DFT results

hexagonal HfRuSi (P6̄2m)
functional: revTPSS
remark: doubtful: it includes the strain energy of another functional's geometry
formation energy: -1.0 eV per atom